1T-TiSe₂, +2.4% strain applied along the [112̄0] axis by rVV10 => electronic density of states near the Fermi level (within about 0.2 eV) 0.338 states/eV per atom, Fermi velocity averaged over the Fermi surface 3.109 10⁵ m/s, E(ε) − E(0) 3.860 meV atom⁻¹, stress along the uniaxial loading direction (positive for tension) 2.261 GPa
tetragonal BaPdPbSi₂ (I4mm) by optB88-vdW => electronic density of states near the Fermi level (within about 0.2 eV) 0.387 states/eV per atom
tetragonal Ir₂PdGa₃ (P4/mmm) by vdW-DF3-opt2 => electronic density of states near the Fermi level (within about 0.2 eV) 0.263 states/eV per atom
orthorhombic Lu₃C (Immm) by DFT-LDA => electronic density of states near the Fermi level (within about 0.2 eV) 1.087 states/eV per atom, Fermi velocity averaged over the Fermi surface 2.377 10⁵ m/s
ZrSi2-type HfSi₂, under 16 GPa pressure by HSE06 hybrid DFT => electronic density of states near the Fermi level (within about 0.2 eV) 0.160 states/eV per atom
orthorhombic W₂V₂CN₃ (Cmmm) by r²SCAN+rVV10 => electronic density of states near the Fermi level (within about 0.2 eV) 0.693 states/eV per atom
orthorhombic RhCuAl₂ (Pmmm), lattice parameters set to AgCuAl₂ values by r2SCAN meta-GGA => electronic density of states near the Fermi level (within about 0.2 eV) 0.325 states/eV per atom, Fermi velocity averaged over the Fermi surface 7.940 10⁵ m/s
rhombohedral KSmSe₂ (R3̄m) by PBEsol+U => electronic density of states near the Fermi level (within about 0.2 eV) 1.214 states/eV per atom, Fermi velocity averaged over the Fermi surface 1.375 10⁵ m/s, spin polarisation of the electronic states near the Fermi level 67.50 %, maximum atom-resolved spin moment 5.330 Bohr magnetons
tetragonal BaAgSn₃ (I4mm), lattice parameters set to BaCuSn₃ values by HSE06 hybrid DFT => electronic density of states near the Fermi level (within about 0.2 eV) 0.197 states/eV per atom
hexagonal ScCuIn (P6₃/mmc) by LDA (VWN) => electronic density of states near the Fermi level (within about 0.2 eV) 0.730 states/eV per atom
Pd3Cu5 (Cmmm), +0.8% uniaxial strain along [001] by HSEsol (remark: doubtful: it relaxed to a cell whose proportions differ from the given one's by over 8%) => electronic density of states near the Fermi level (within about 0.2 eV) 0.237 states/eV per atom, E(ε) − E(0) -0.156 meV atom⁻¹, stress along the uniaxial loading direction (positive for tension) -0.809 GPa
tetragonal Sr₂FeO₂F₂ (I4/mmm) by TM => electronic density of states near the Fermi level (within about 0.2 eV) 0.192 states/eV per atom, spin polarisation of the electronic states near the Fermi level -66.60 %, maximum atom-resolved spin moment 3.213 Bohr magnetons
tetragonal ZrVPb (I4/mmm) by DFT-LDA => electronic density of states near the Fermi level (within about 0.2 eV) 0.714 states/eV per atom
cubic Na₂Rh (Fm3̄m), under 4 GPa pressure by DFT-LDA => electronic density of states near the Fermi level (within about 0.2 eV) 1.218 states/eV per atom, Fermi velocity averaged over the Fermi surface 1.853 10⁵ m/s, maximum atom-resolved spin moment 0.000 Bohr magnetons
orthorhombic In₂GaNAs₂ (Imm2) by DFT (PBEsol) => electronic density of states near the Fermi level (within about 0.2 eV) 0.113 states/eV per atom, VRH shear modulus G 33.35 GPa, modulus of elasticity (Hill average) 87.08 GPa, Hill-averaged Poisson ratio 0.305, Vickers hardness (empirical model) 5.036 GPa, aggregate compressional wave velocity VP 4.452 km s⁻¹
MgPt2Sn (I4/mmm) by vdW-DF3-opt1 => electronic density of states near the Fermi level (within about 0.2 eV) 0.390 states/eV per atom, Fermi velocity averaged over the Fermi surface 8.915 10⁵ m/s